hybrid DFT (HSE06) run on AlN, Ga(Al)-Ca(Al) associate finished: magnetic moment (q = +1) = 2 μB, magnetic moment (q = 0) = 1 μB, magnetic moment (q = -1) = 0 μB
DFT (r2SCAN) run on beta-TaBiO4, (001) face, O-terminated, with Bi, O, O, Ta and O beneath finished: outward relaxation of surface O atoms relative to the slab center = -0.13 angstrom